Calculated properties

| formula | space group | theory | bulk modulus K [GPa] |
|---|---|---|---|
| Li2ZnVO4 | P-6m2 | PET-OMat-S (machine-learned potential) | 111 |
| Hf3Si3N8 | P-6 | PET-OMat-S (machine-learned potential) | 153 |